DFT results

formula, space group, system, functional, remark, result
an extra Sn atom in amorphous W2N, -, "relaxed from the largest voids, mean over sites", PBEsol on r2SCAN geometries, not checked against measurements; a learned potential made the glass; the glass settled further at some sites, solution energy (against bulk Sn) 0.63 eV
WSi2, I4/mmm, "slip by 1/2[1-11] on (110), between atomic planes 2.27 Å apart", r²SCAN, not checked against measurements, unstable stacking fault energy (relaxed only along the normal) 2585 mJ/m²; fraction of the slip at the energy's maximum (relaxed only along the normal) 0.27; greatest restoring stress (relaxed only along the normal) 31.83 GPa
otherwise H-covered 3C-SiC(001)-2×1, -, "reaction C2H2(g) → C2H2* (addition to dangling bonds; one C atom bonds to each site) at the two atoms of one dimer (bare Si and bare Si), 1.52 nm² cell", rev-vdW-DF2//r2SCAN+rVV10, not checked against measurements, reaction energy (from the separated reactants to the product) -3.29 eV
"native oxide of tungsten, modeled as amorphous WO3 with 4.1 OH per nm²", -, "reaction O-H* + MoO2(acac)2 → O-MoO(OH)(acac)2* (MoO2(acac)2 = bis(acetylacetonato)dioxomolybdenum), 1.46 nm² cell, gas at 10 Pa", transition-state theory on r2SCAN+rVV10, "this method missed its lab check on sticking probabilities; a lower path may exist; one patch of a glass that a learned potential made; the product can fall back, so it assumes a further step that takes 1 s; with estimated vibrations", "log10 of the net rate per site in s⁻¹, ignoring competing reactions (150 °C) -9.9; log10 of the net rate per site in s⁻¹, ignoring competing reactions (250 °C) -10.3; log10 of the net rate per site in s⁻¹, ignoring competing reactions (350 °C) -11.5; log10 of the net rate per site in s⁻¹, ignoring competing reactions (450 °C) -12.3"
Nb at the Σ13 (510)[001] symmetric tilt grain boundary in bcc Mo, -, "substituting for Mo 1.6 Å from the boundary plane, one solute atom per 0.76 nm²", r²SCAN, this method missed its lab check, segregation energy from a substitutional site in bulk Mo (negative if bound) 0.00 eV
clean TiN(100) surface, -, "reaction [C2H5O]* + MoF6 → F* + [C2H5O]MoF5 at a full inhibitor layer of ethanol (bound by EtOH → C2H5O* + ½ H2; 6.7 per nm²), 1.78 nm² cell", rev-vdW-DF2//r2SCAN+rVV10, "not checked against measurements; from a constrained structure, not a true saddle", transition-state energy (relative to the separated reactants) 0.40 eV
gas-phase reaction TiCl(OMe)3 → TiCl(OMe)2 + OMe, -, -, PBE0-D3(BJ), -, Ti-O distance to the leaving ligand in the reactant 1.768 Å; total Wiberg-Mayer bond order to the leaving ligand 1.04; relaxed force constant of the bond that breaks 383 N/m; Bader charge on the leaving ligand in the reactant -0.54 e; electronic dissociation energy to unrelaxed fragments 441 kJ/mol
"Cu (111), bare", -, "reaction Hf(OtBu)4 → C16H35HfO4* + H* (by C-H scission; Hf(OtBu)4 = tetrakis(tert-butoxo)hafnium) at a full inhibitor layer of ethanol (bound by EtOH → C2H5O* + ½ H2; 4.7 per nm²), 1.48 nm² cell, gas at 10 Pa", transition-state theory on r2SCAN+rVV10, "not checked against measurements; an unconfirmed saddle; the inhibitors move aside, over an unknown barrier; with estimated vibrations", Arrhenius activation energy of the reaction from the adsorbed state (250 °C) 1.50 eV; log10 of the prefactor of the reaction from the adsorbed state in s⁻¹ (250 °C) 11.6; log10 of the rate constant of the reaction from the adsorbed state in s⁻¹ (250 °C) -2.9; log10 of the reverse rate constant in s⁻¹ (250 °C) 7.8; log10 of the reaction probability per collision (250 °C) -15.9
gas-phase EI fragmentation pathway AlCl(OH2) + e⁻ → Al(OH2) + Cl⁺ + 2e⁻, -, -, ωB97M-V//ωB97X-D3(BJ), not checked against measurements; a structure keeps a stray imaginary mode, thermochemical threshold energy at 0 K 18.29 eV
"Ru (0001), bare", -, "reaction C4H7O* + H2 → butanal + H* at a full inhibitor layer of butanal (bound by butanal → C4H7O* + ½ H2; 3.8 per nm²), 1.57 nm² cell", r2SCAN+rVV10, this method missed its lab check on layers' densities and losses, "transition-state energy (relative to the separated reactants) -0.33 eV; largest barrier from a minimum on the path itself 0.37 eV; reaction energy (from the separated reactants to the adsorbed products) -0.39 eV; reaction energy (from the separated reactants to the separated products) 0.85 eV; reaction energy (from the separated reactants to the separated products, with the surface annealed) 0.67 eV; desorption energy of the gaseous product 1.23 eV"
"freestanding (100)-oriented film of TiO2 in the α-PbO2 structure (Pbcn, 4 cation layers thick)", -, "indexed on a 4.5 × 5.5 × 4.9 Å cell, bare", one-shot HSE06 on r2SCAN+rVV10 orbitals and geometries, not checked against measurements; one-shot gaps come out too wide in this compound; the k-mesh can miss a band edge, "electron affinity (from the bulk band edge, mean of both faces) 4.27 eV"
HfCp2Cl2 adsorbed on amorphous SiO2 with 4.1 OH per nm², -, "coverage 0.69 per nm², intact", rev-vdW-DF2//r2SCAN+rVV10, "the same calculation in r2SCAN+rVV10 missed its lab check; one small patch, and a learned potential made the glass; the surface is metastable, as it has a lower form", adsorption energy (negative if bound) -1.16 eV